DFT results

N-incorporated SiO$_{2}$ on the polar surfaces of 4H-SiC, Si atom (bonded to 1 H at 1.48 Å and 3 C at 1.88 Å; bonded to the added H; 0.8 Å into the 4H-SiC from the interface at the Si face (0001) of 4H-SiC) at an O vacancy with added 2 H (charge +2; 1.3 Å into the amorphous SiO2 from the interface at the Si face (0001) of 4H-SiC) in a stack / HSE06 ΔSCF (remark: atoms' shifts narrowly missed their lab check; one small model of the interface; the frozen core made Si's shifts 12% too large in test molecules) / Si 2p core-level shift (CLS) referenced to the average binding energy inside the 4H-SiC with the defect absent 0.74 eV